formula & space group & method & result \\
\hline
PrOs$_2$ & Fd$\bar{3}$m, #227 & r2SCAN & field gradient Vzz (Pr) 0.00 ×10²¹ V/m² \\
tetragonal LaBiOS$_2$ & - & r2SCAN+rVV10 & electron mass (in the ab plane) 0.14 m_e; electron mass (along c) 12 m_e \\
TiTeSe & P2$_1$/m, #11 & r2SCAN+rVV10 & formation energy -1.06 eV per atom \\
Fr$_2$BaNb$_2$O$_7$ & C2/m, #12 & r2SCAN & energy above hull 3 meV/atom; density 6.98 g/cm³; formation energy with spin-orbit coupling -2.797 eV/atom \\